First-principles data

compound, space group, system, functional, bulk modulus [GPa], observed
Zr2RhGe, P2_1/m, -, DFT (PBEsol), 149, -
calcium wolframate, I4_1/amd, -, PET-OMAD-S (machine-learned potential), 77, "CaWO4 (scheelite, I41/a): bulk modulus 76.5 GPa (single crystal, 298 K, adiabatic)"
CaF2, Fm-3m, started as Immm, r2SCAN meta-GGA, 91, bulk modulus 86.3 GPa (isothermal)
MgHf3As4, Pm-3m, -, HSE06 hybrid DFT, 118, -